Within VASP (LDA), indium ejected from its site in the InAs lattice is found to have a barrier height for the return path of 0.515 eV and a relaxation volume of the defect pair of -13.2 Å^3.

Within RPBE, the (111) Cu₆GaAl surface (space group No. 225) (remark: on the Cu3Al side of (111), nearest to Al and Cu) is found to have a RPBE dissociative adsorption energy of H₂ (adjacent fragments) of 0.31 eV.

Dy₂CrGeO₈ (space group No. 119) was studied in HSE06 (remark: 4f levels left out), where its calculated band-gap energy equals 2.7 eV.

Within PBEsol, PaIr₃B₂ (space group No. 191) is found to have a total magnetic moment per atom of 0.0 Bohr magnetons per atom.

magnesium-doped CuGaO₂ containing 20 mol% CuAlO₂, with a dopant concentration of 10^20.5 cm⁻³, after growth in 10^−1 bar of hydrogen at 1100 °C, copper share 1 and anion share 0.7 followed by annealing at 450 °C was studied in our DFT code (r²SCAN) (remark: hydrogen from H2 or its compound with the anion, whichever gives it the lower chemical potential), where its decimal logarithm of the hole number density per cubic centimetre equals 20.07 and its acceptor level measured from the valence-band edge equals 0.470 eV.

Within PBEsol rigid separation, the WC/2.2 nm HfO₂/0.4 nm SiO₂ gate stack with 1 N in the O layer and 3 Pt in the contact atomic layer is found to have a work of separation per unit area of 4.00 J m⁻².

Within VASP (PBEsol), GaSe doped to 10^17.5 cm⁻³ with zinc and grown at 900 °C with the anion chemical potential a fraction 1 of the way from the anion-poor to the anion-rich limit (remark: in holes, at the solubility limit) is found to have a log10 of the doping limit in cm⁻³ of 18.22.

Ga₂Al₂SeS₅ (space group No. 8) was studied in optB86b-vdW, where its theoretical density equals 3.70 g/cm3 and its energy above the lowest-energy combination of other phases equals 56 meV/atom.

Within RPBE, the (101) NdNiSn surface (space group No. 62) is found to have a ΔE_H (RPBE) of -0.68 eV, an E_ads of CH₃ (RPBE) of 0.38 eV and a ΔE_H* − ΔE_CH₃* from RPBE of -1.06 eV.

Within r²SCAN+rVV10, the (0001) ReSiN₃ surface (space group No. 164) is found to have a work function Φ of 3.4 eV.

Within r2SCAN, Hf(HPO3)2 (space group P-3m1) is found to have a calculated band-gap energy of 5.5 eV.

Within PBE, CeZrRe₄ (space group No. 164) is found to have a total magnetic moment per atom of 0.0 Bohr magnetons per atom.

Within r²SCAN+rVV10, the (100) B1 BaO surface is found to have a valence band maximum below the vacuum level of 3.2 eV. Measurements on BaO (Fm-3m) find an ionisation energy of 5 eV (photoemission threshold).

AgTi₂TaS₆ (space group No. 162) was studied in r²SCAN+rVV10, where its total magnetic moment per atom equals 0.0 Bohr magnetons per atom.

PdThTe (space group P4/nmm) was studied in r²SCAN+rVV10, where its V/N equals 26 Å^3/atom.

Within r2SCAN, CaLa₂PtGe₂ (space group No. 62) is found to have a V/N of 26 Å^3/atom.

Within our DFT code (r²SCAN), a layer of GaInAs₂ on −0.4%-strained GaAs, starting with the cation plane (remark: positive if it keeps its carrier in the second material) is found to have a CBO of -0.355 eV.

Within HISS, Cs₂ThI₆ (space group No. 225) is found to have a calculated Eg (HISS) of 4.11 eV and a calculated difference between the lowest direct and fundamental band gaps (E_dir − Eg) in HISS of 0.00 eV.

Within r²SCAN+rVV10, the (100) surface of CaPdBi (space group F-43m) is found to have a γ_surf of 0.9 J m⁻².

Within PBE0, ScAlO₃ perovskite (space group No. 62) is found to have a total magnetic moment per atom of 0.0 Bohr magnetons per atom.

Ba₂ZnF₆ (space group No. 139) was studied in r2SCAN, where its V/N equals 15 Å^3/atom.

the (001) PbTi₂SnO₆ surface (space group No. 2) was studied in r²SCAN+rVV10, where its γ_surf equals 0.5 J m⁻².

Within r2SCAN, NaLaFeH6 (space group F-43m) is found to have a theoretical density of 4.16 g/cm3, an energy above the lowest-energy combination of other phases of -98 meV/atom and a cohesive energy of 3.13 eV atom⁻¹.

Ba₃La₂Gd₂O₉ (space group No. 146) was studied in r2SCAN, where its total magnetic moment per atom equals 0.0 Bohr magnetons per atom.